{"compound": "MgGe2O5", "space_group": "Pbam", "method": "rigid-ion Morse (force field)", "maximum zone-centre phonon frequency ω_max of the modelled cell [1/cm]": 963.1}
{"compound": "Ca1 I6 Th1", "space_group": "#12", "method": "MACE-MPA-0+D3(BJ) (machine-learned potential)", "compression modulus [GPa]": 14}